Simulation summary

compound, system, method, remark, Gibbs energy change under standard-state conditions at 25 °C [kJ mol⁻¹]
"the aqueous conversion of [Pb(CH2N5)2(H2O)3] (roughly square pyramidal, singlet, ligand bound by 2 ring N) to [Pb(CH2N5)(CH3N5)(OH)] (trigonal pyramidal, singlet, ligand bound by 2 ring N, protonated at ring N)", "balanced by liquid water; ligand, in any protonation state: 5-aminotetrazolate", LC-ωPBE-D3(BJ)/SMD//B3LYP-D4 with no outer waters, not checked against measurements, -15.5
"the aqueous conversion of [Cr(C6H5O7)(OH)(H2O)2]⁻ (octahedral, quartet, ligand bound by 1 alcohol O and 2 carboxyl O, protonated at carboxyl O) to [Cr(C6H4O7)(H2O)3]⁻ (octahedral, quartet, ligand bound by 1 alcohol O and 2 carboxyl O)", "balanced by liquid water; ligand, in any protonation state: citrate", LC-ωPBE-D3(BJ)/SMD//B3LYP-D4 with no outer waters, not checked against measurements, 19.7